* an intermediate of the gas-phase reaction Hf(N(CH3)2)4 + cyclo[NHSiH2NHSiH2] → Hf(NHSiH2NHSiH2N(CH3)2)(N(CH3)2)3, singlet, with both the old and the new bonds; second reactant: a molecular model of a silazane ring of two Si; surface modeled: silicon nitride: PW6B95-D3(BJ)//ωB97X-D3(BJ) (remark: not checked against measurements; a structure keeps a stray imaginary mode) enthalpy at 298 K relative to the separated reactants -86.5 kJ/mol
* an intermediate of the gas-phase ligand exchange IrF6 + SiCl4 → IrClF5 + SiCl3F, quartet, whose only reacting bonds are the old Ir-F and the new Si-F: r2SCAN-D4//ωB97X-D3(BJ) (remark: not checked against measurements; strong spin-orbit coupling is left out) enthalpy at 298 K relative to the separated reactants 105.6 kJ/mol
* reactant complex of the gas-phase reaction Mo(MeCp)(CO)2(NO) + Si(OH)(NH2)3 → Mo(OSi(NH2)3)(CO)2(NO) + MeCpH, singlet; second reactant: a molecular model of a silanol on nitride; surface modeled: silicon nitride; MeCpH: 1-methylcyclopentadiene: PW6B95-D3(BJ)//ωB97X-D3(BJ) (remark: not checked against measurements) enthalpy at 298 K relative to the separated reactants -27.9 kJ/mol
* pre-reactive complex for gas-phase ligand exchange between Rh(CH2CHCH2)(CO)2 and AlCl3 to form RhCl(CO)2 and Al(CH2CHCH2)Cl2, spin-zero state: PW6B95-D3(BJ)//ωB97X-D3(BJ) (remark: not checked against measurements) enthalpy at 298 K relative to the separated reactants -106.1 kJ/mol
* the product complex of the gas-phase abstraction WF6 + SiCl3 → WF5 + SiCl3F, doublet: PW6B95-D3(BJ)//ωB97X-D3(BJ) (remark: not checked against measurements; strong spin-orbit coupling is left out) enthalpy at 298 K relative to the separated reactants -176.1 kJ/mol
* post-reaction complex for the gas-phase ligand metathesis RuCl2(CO)3 + BH3 → RuHCl(CO)3 + BH2Cl, spin-zero state: ωB97M-V//ωB97X-D3(BJ) (remark: not checked against measurements) enthalpy at 298 K relative to the separated reactants -181.3 kJ/mol
* the reactant complex of the gas-phase ligand exchange Ni(CH2CHCH2)Cp + AlH3 → NiHCp + AlH2(CH2CHCH2), singlet: ωB97M-V//ωB97X-D3(BJ) (remark: not checked against measurements) enthalpy at 298 K relative to the separated reactants -80.0 kJ/mol
* post-reaction complex for the gas-phase ligand metathesis SiF4 + Al(CH3)2Cl → SiClF3 + Al(CH3)2F, spin-zero state: PW6B95-D3(BJ)//ωB97X-D3(BJ) (remark: not checked against measurements) enthalpy at 298 K relative to the separated reactants 2.4 kJ/mol
* product complex of the gas-phase ligand exchange NbCl5 + Al(N(CH3)2)3 → Nb(N(CH3)2)Cl4 + Al(N(CH3)2)2Cl, spin-zero state: PW6B95-D3(BJ)//ωB97X-D3(BJ) (remark: not checked against measurements) enthalpy at 298 K relative to the separated reactants -162.9 kJ/mol
* the reactant complex of the gas-phase oxidative addition MoI4 + SiH4 → MoH(SiH3)I4, triplet: PW6B95-D3(BJ)//ωB97X-D3(BJ) (remark: not checked against measurements) enthalpy at 298 K relative to the separated reactants -8.9 kJ/mol
* reactant complex of the gas-phase oxidative addition CoCp(CO) + NH3 → CoH(NH2)Cp(CO), in the S = 1 spin state: r2SCAN-D4//ωB97X-D3(BJ) (remark: not checked against measurements) enthalpy at 298 K relative to the separated reactants -53.5 kJ/mol
* complex between the products CH3NHCH2 and Si(OH)(OSiH3)3 of the gas-phase reaction of HN(CH3)2 with Si(O)(OSiH3)3, doublet; second reactant: a molecular model of a non-bridging oxygen, which is an Si-O radical; surface modeled: silica: r2SCAN-D4//ωB97X-D3(BJ) (remark: not checked against measurements) enthalpy at 298 K relative to the separated reactants -162.8 kJ/mol
* product complex of the gas-phase silylation Nb(N(CH3)2)5 + SiH4 → Nb(N(CH3)2)4(SiH3) + HN(CH3)2, spin-zero state: PW6B95-D3(BJ)//ωB97X-D3(BJ) (remark: not checked against measurements) enthalpy at 298 K relative to the separated reactants 11.1 kJ/mol
* product complex of the gas-phase ligand exchange Rh(CH2CHCH2)(CO)2 + SiH3N(CH3)2 → Rh(N(CH3)2)(CO)2 + SiH3CH2CHCH2, spin-zero state: PW6B95-D3(BJ)//ωB97X-D3(BJ) (remark: not checked against measurements) enthalpy at 298 K relative to the separated reactants 92.1 kJ/mol
* the reactant complex of the gas-phase reaction Ru(chd)(CO)2 + Si(OH)2(OSiH3)2 → RuH(OSi(OH)(OSiH3)2)(chd)(CO)2, singlet; second reactant: a molecular model of a geminal silanol; surface modeled: silica; chd: 1,3-cyclohexadiene: r2SCAN-D4//ωB97X-D3(BJ) (remark: not checked against measurements) enthalpy at 298 K relative to the separated reactants -121.6 kJ/mol
* product complex of the gas-phase protolysis Ir(EtCp)(cod) + N2H4 → Ir(NH2NH)(cod) + EtCpH, singlet; EtCpH: 1-ethylcyclopentadiene, cod: 1,5-cyclooctadiene: PW6B95-D3(BJ)//ωB97X-D3(BJ) (remark: not checked against measurements) enthalpy at 298 K relative to the separated reactants 77.3 kJ/mol
* the reactant complex of the gas-phase reaction RuCp2 + SiH(OSiH3)3 → RuHCp + Si(OSiH3)3(cyclo[CHCHCHCHCH]), singlet; second reactant: a molecular model of a hydride; surface modeled: silica: PBE0-D3(BJ)//ωB97X-D3(BJ) (remark: not checked against measurements) enthalpy at 298 K relative to the separated reactants 94.3 kJ/mol
* initial complex formed between Al(CH3)2Cl and SiF2 in the gas phase en route to the insertion product Al(SiClF2)(CH3)2, spin-zero state: r2SCAN-D4//ωB97X-D3(BJ) (remark: not checked against measurements) enthalpy at 298 K relative to the separated reactants -85.0 kJ/mol
* the reactant complex of the gas-phase protolysis CuCl + H2O2 → Cu(OOH) + HCl, singlet: r2SCAN-D4//ωB97X-D3(BJ) (remark: not checked against measurements) enthalpy at 298 K relative to the separated reactants -116.8 kJ/mol
* pre-reactive complex for gas-phase ligand exchange between PtCl2(CO)2 and Al(CH3)3 to form Pt(CH3)Cl(CO)2 and Al(CH3)2Cl, spin-zero state: r2SCAN-D4//ωB97X-D3(BJ) (remark: not checked against measurements) enthalpy at 298 K relative to the separated reactants -42.3 kJ/mol
* reactant complex of the gas-phase abstraction Ru(cymene)(chd) + H → Ru(cyclo[C(CH(CH3)2)CHCHC(CH2)CHCH])(chd) + H2, doublet; chd: 1,3-cyclohexadiene, cymene: p-cymene: ωB97M-V//ωB97X-D3(BJ) (remark: not checked against measurements) enthalpy at 298 K relative to the separated reactants 0.6 kJ/mol
* pre-reaction complex of the gas-phase addition MoO2I2 + NH3 → Mo(NH2O)(OH)I2, spin-zero state: PBE0-D3(BJ)//ωB97X-D3(BJ) (remark: not checked against measurements) enthalpy at 298 K relative to the separated reactants -60.9 kJ/mol
* pre-reaction complex of the gas-phase protolysis In(CH3)3 + N2H4 → In(NH2NH)(CH3)2 + CH4, spin-zero state: r2SCAN-D4//ωB97X-D3(BJ) (remark: not checked against measurements) enthalpy at 298 K relative to the separated reactants -68.6 kJ/mol
* post-reaction complex for the gas-phase ligand metathesis MoO2Cl2 + SiH(CH3)3 → MoH(O)2Cl + SiCl(CH3)3, spin-zero state: r2SCAN-D4//ωB97X-D3(BJ) (remark: not checked against measurements) enthalpy at 298 K relative to the separated reactants 1.1 kJ/mol